Computed values

## WMo2S6, sheet
WC results
electron affinity: 4.3 eV

## AmOBr, nanosheet, both in-plane lattice constants changed by +2.25%
hybrid DFT (HSE06) results
remark: doubtful
electron affinity: 4.4 eV

## AlSe, nanosheet, both in-plane lattice constants changed by +2%
DFT (r2SCAN) results
electron affinity: 3.8 eV

## SnS2, nanosheet, both in-plane lattice constants changed by +2%
PBEsol+D3(BJ) results
electron affinity: 5.3 eV

## SnInSbTe4, sheet
revTPSS results
remark: doubtful
electron affinity: 4.8 eV

## MgCl2, sheet, +1% biaxial strain in its plane
WC results
electron affinity: 2.1 eV

## InSbSiTe4, nanosheet
DFT-PBEsol results
remark: doubtful
electron affinity: 4.4 eV

## Mo2S2SeTe, sheet
HSE12s results
remark: doubtful
electron affinity: 4.3 eV

## SnSeTe, nanosheet, both in-plane lattice constants changed by +3%
r²SCAN+rVV10 results
electron affinity: 5.7 eV

## AlOCl, sheet, on the lattice of VOCl
HSEsol results
electron affinity: 2.4 eV

## As4S3Te3, nanosheet, both in-plane lattice constants changed by +3%
WC results
remark: doubtful
electron affinity: 5.4 eV

## Sn2SeTe, nanosheet
DFT (r2SCAN) results
electron affinity: 3.3 eV